Task: estimate the PBEsol result for Cd1 Hg2 S3 (No. 9) (remark: without LO-TO splitting).
Answer: top zone-centre optical mode 290 cm^-1